{"formula": "IrAl", "sg": "Pm-3m", "case": "V_Ir–He complex, 8 Al and 6 Ir around the helium atom", "xc": "RPBE on rescaled r2SCAN geometries", "remark": "not checked against measurements; the real crystal is probably full of vacancies, unlike this ideal one", "interstitial He–vacancy binding energy without zero-point correction (positive = attractive) [eV]": 4.08, "energy released when the vacancy captures an interstitial He atom (positive if exothermic, with r²SCAN zero-point correction) [eV]": 4.12}
{"formula": "RhAl", "sg": "Pm-3m", "case": "He trapped at a vacancy of Al, He next to 8 Rh and 6 Al", "xc": "r2SCAN", "remark": "not checked against measurements", "interstitial He–vacancy binding energy without zero-point correction (positive = attractive) [eV]": 3.85, "Eb of interstitial He to the vacancy (with ZPE, Eb > 0 for attraction) [eV]": 3.89}
{"formula": "TiSi", "sg": "Pnma", "case": "He trapped at a vacancy of Ti, He next to 7 Si and 6 Ti", "xc": "r2SCAN+rVV10 on rescaled r2SCAN geometries", "remark": "not checked against measurements", "interstitial He–vacancy binding energy without zero-point correction (positive = attractive) [eV]": 2.86, "energy released when the vacancy captures an interstitial He atom (positive if exothermic, with r²SCAN zero-point correction) [eV]": 2.85}
{"formula": "RuO2", "sg": "P4_2/mnm", "case": "V_O–He complex, 3 Ru and 1 O around the helium atom", "xc": "r2SCAN", "remark": "not checked against measurements; run without spin, though r2SCAN would give the crystal moments; it has a very soft mode at the vacancy, so its vibrations are rough", "Eb of interstitial He to the vacancy (with ZPE, Eb > 0 for attraction) [eV]": 1.53}